Computed values

trigonal U2SbN2 (11-20) in P-3m1, trigonal, 5.7 Å thick film | DFT-LDA | work function Φ 3.55 eV